Computed values

Compound & Space group & Case & Method & Remark & Result \\
\hline
ScInMnSe3 & Cmcm & (110) surface, 7.4 Å film & PBEsol+DMFT & not the ground state & maximum dynamically screened moment of a d shell in the paramagnetic state 4.270 μB; max. instantaneous d moment 4.335 μB \\
ZnCoRhMn & F$\bar{4}$3m, cubic & (110) facet, film 4.1 angstroms in thickness & PBEsol+DMFT & - & maximum dynamically screened moment of a d shell in the paramagnetic state 3.866 μB; max. instantaneous d moment 3.964 μB \\
Ti$_{2}$FeKO$_{6}$ & C2/c, monoclinic & - & PBEsol+DMFT & not the ground state & maximum dynamically screened moment of a d shell in the paramagnetic state 4.607 μB; max. instantaneous d moment 4.646 μB \\
tetragonal Fe1 Ge2 Ru1 Sr1 & #119 & neutral vacancy on the Ru sublattice (V(Ru)), periodic cell with 25 atoms & PBEsol+DMFT & - & maximum dynamically screened moment of a d shell in the paramagnetic state 1.633 μB; max. instantaneous d moment 2.226 μB \\
Fe$_{2}$MgBa$_{3}$O$_{9}$ & P$\bar{3}$m1, trigonal & neutral Fe vacancy, 30 atoms per supercell & PBEsol+DMFT & - & maximum dynamically screened moment of a d shell in the paramagnetic state 2.887 μB; max. instantaneous d moment 3.147 μB \\
MnGe$_{4}$Se$_{5}$ & - & (100) slab, around 9 angstroms thick, outermost germanium swapped out for lead & PBEsol+DMFT & - & maximum dynamically screened moment of a d shell in the paramagnetic state 4.769 μB; max. instantaneous d moment 4.794 μB \\
Al$_{6}$CuTi & Cmmm, orthorhombic & neutral Ti vacancy, 32 atoms per supercell & PBEsol+DMFT & - & maximum dynamically screened moment of a d shell in the paramagnetic state 0.203 μB; max. instantaneous d moment 1.683 μB \\
RuAg2O2F4 & C2/m & - & PBEsol+DMFT & - & maximum dynamically screened moment of a d shell in the paramagnetic state 0.008 μB; max. instantaneous d moment 1.417 μB \\
vanadium(IV) telluride & P$\bar{3}$m1, trigonal & Pt at the vanadium position, substitution level 1/9 & PBEsol+DMFT & - & maximum dynamically screened moment of a d shell in the paramagnetic state 1.496 μB; max. instantaneous d moment 2.303 μB \\
hexagonal hafnium diboride & - & Cr at the Hf position, 12.5% Cr doping & PBEsol+DMFT & - & maximum dynamically screened moment of a d shell in the paramagnetic state 0.845 μB; max. instantaneous d moment 2.145 μB \\
V4C2PS & P-6m2 & (11-20) surface, 4.6 Å film & PBEsol+DMFT & - & maximum dynamically screened moment of a d shell in the paramagnetic state 0.318 μB; max. instantaneous d moment 1.844 μB; quasiparticle mass enhancement 1.281 \\
Bi$_{2}$Ti$_{6}$N & - & (0001) slab, film thickness ~14 Å, plane indexed on the ordered lattice, As replacing the outermost Bi atoms & PBEsol+DMFT & - & maximum dynamically screened moment of a d shell in the paramagnetic state 0.551 μB; max. instantaneous d moment 1.721 μB; quasiparticle mass enhancement 1.440 \\
linzhiite (iron disilicide) & - & Co at the Fe position, 25% Co doping & PBEsol+DMFT & - & maximum dynamically screened moment of a d shell in the paramagnetic state 0.286 μB; max. instantaneous d moment 1.590 μB \\
NbZr$_{3}$S$_{8}$ & R$\bar{3}$m, rhombohedral & two-dimensional (2D) nanosheet, 1 monolayer & PBEsol+DMFT & - & maximum dynamically screened moment of a d shell in the paramagnetic state 0.330 μB; max. instantaneous d moment 1.676 μB; quasiparticle mass enhancement 1.149 \\
ordered Hf$_{0.5}$Ti$_{0.5}$TaCr & C2/m, monoclinic & - & PBEsol+DMFT & - & maximum dynamically screened moment of a d shell in the paramagnetic state 0.315 μB; max. instantaneous d moment 2.037 μB; quasiparticle mass enhancement 1.181 \\
MnRu5Ga4 & P4/mmm & (110) surface, 8.4 Å film & PBEsol+DMFT & - & maximum dynamically screened moment of a d shell in the paramagnetic state 3.644 μB; max. instantaneous d moment 3.807 μB \\